DFT results

According to r2SCAN meta-GGA, tetragonal Sn$_2$Rh (I4/mcm, #140) ((110)-plane biaxial strain: +3%, cell clamped out of plane) has a lowest zone-centre optic mode frequency (negative when imaginary) of 76.32 cm-1. At the r2SCAN meta-GGA level, Ti3Cu4 (I4/mmm) (+1% uniaxial strain along [001], other dimensions held) shows a lowest zone-centre optic mode frequency (negative when imaginary) of 115.3 cm-1. According to SevenNet-0 (machine-learned potential), AsCu2LiS4 (I-42m) has a lowest zone-centre optic mode frequency (negative when imaginary) of 65.19 cm-1. According to r2SCAN meta-GGA, orthorhombic IrMo$_3$Nb$_4$ (Pmmm, #47) has a lowest zone-centre optic mode frequency (negative when imaginary) of 95.10 cm-1. According to r2SCAN meta-GGA, Sn7S2Se2Te3 (C2/m) has a lowest zone-centre optic mode frequency (negative when imaginary) of -72.01 cm-1. At the EAM (force field) level, tetragonal AlAg$_8$ (I4/mmm, #139) (+3% isotropic strain within the (110) plane) shows a lowest zone-centre optic mode frequency (negative when imaginary) of 68.90 cm-1. According to r2SCAN meta-GGA, tetragonal ordered Sc$_{0.25}$In$_{0.25}$Al$_{0.5}$N (P$\bar{4}$m2, #115) (at a pressure of 15 GPa) has a lowest zone-centre optic mode frequency (negative when imaginary) of 108.3 cm-1, an orientation-averaged phonon thermal conductivity at room temperature of 67.27 W/(m K), a lattice thermal conductivity perpendicular to the c axis at room temperature of 90.17 W/(m K), a κ$_L$,c(300 K) of 21.49 W/(m K) and an average lattice thermal conductivity of the isotopically pure crystal at room temperature of 67.53 W/(m K). According to DFT (PBEsol), cubic BiNa$_2$Cs (Fm$\bar{3}$m, #225) has a lowest zone-centre optic mode frequency (negative when imaginary) of 51.29 cm-1. At the r2SCAN meta-GGA level, Pb2SnSSe2 (P-3m1) (+1% biaxial strain in the (10-10) plane) shows a lowest zone-centre optic mode frequency (negative when imaginary) of -40.47 cm-1. According to r2SCAN meta-GGA, monoclinic AlGaS$_2$Se (Cm, #8) (+0.5% isotropic strain within the (100) plane) has a lowest zone-centre optic mode frequency (negative when imaginary) of 92.17 cm-1, an average high-frequency dielectric constant of 5.255 and an isotropically averaged refractive index n(λ → ∞) of 2.292. At the r2SCAN meta-GGA level, cubic AlZnLiSc (F$\bar{4}$3m, #216) shows a lowest zone-centre optic mode frequency (negative when imaginary) of 197.3 cm-1, a total EPC strength λ of 0.332 and a conduction-electron mean free path at room temperature of 7.178 nm. According to r2SCAN+rVV10, orthorhombic WOF$_3$ (Cmcm, #63) (+2.4% isotropic strain within the (100) plane) has a lowest zone-centre optic mode frequency (negative when imaginary) of 105.8 cm-1.